Simulation summary

r2SCAN shifted to the HSE06 gap predicts that SrTh(CN2)3 (R3) has a refractive index at long wavelengths of 1.83, an electronic permittivity of 3.36, a refractive index at 589 nm of 1.88, a birefringence at long wavelengths of 0.478, a birefringence at 589 nm of 0.529 and a Abbe number of 24.
r2SCAN predicts that cubic Pb3Gd (No. 221) has a field gradient Vzz (Pb) of 37.3 ×10²¹ V/m² and a field gradient's asymmetry (Pb) of 0.00.
r2SCAN+rVV10 gives monoclinic MoNbTe4 (No. 12) an electrons per atom (filled shells, Te 5p) of 4.1 and a band centre from the Fermi level (filled shells, Te 5p) of -3.19 eV.
r2SCAN gives tetragonal CrMoTa4 (No. 123) a nearest neighbours (Ta–Cr) of 2.70 Å and a nearest neighbours (Ta–Mo) of 2.75 Å.
r2SCAN gives tetragonal Au4RhCa5 (No. 123) a states at the Fermi level of 0.55 per eV per atom.
HSE06 gives triclinic V7P6O24 (No. 2) a computed band gap of 1.29 eV.
r2SCAN+rVV10 predicts that trigonal CdBiCsI6 (No. 149) has a field gradient Vzz (Cs) of -4.03 ×10²¹ V/m², a field gradient's asymmetry (Cs) of 0.00, a quadrupole coupling size (Cs) of 0.334 MHz, a highest NQR line (Cs) of 0.072 MHz, a field gradient Vzz (Bi) of -0.85 ×10²¹ V/m² and a field gradient's asymmetry (Bi) of 0.00.
r2SCAN predicts that TiAuZn6 (P4/mmm) has an electrons per atom (filled shells, Ti 3d) of 3.6, a band centre from the Fermi level (filled shells, Ti 3d) of -1.56 eV, an electrons per atom (filled shells, Au 5d) of 9.8, a band centre from the Fermi level (filled shells, Au 5d) of -5.66 eV, an electrons per atom (filled shells, Zn 3d) of 10 and a band centre from the Fermi level (filled shells, Zn 3d) of -7.88 eV.